Simulation summary

According to DFT-r2SCAN, CoTi (Pm$\bar{3}$m) (remark: run without spin, though r2SCAN and PBEsol would make the crystal ferromagnetic) has an unrelaxed bulk modulus (homogeneous strain, fixed internal coordinates) of 197 GPa.